First-principles data

compound; space group; functional; bulk modulus K [GPa]
ordered InOCl0.5Br0.5; Pmm2; SevenNet-0+D3(BJ) (machine-learned potential); 27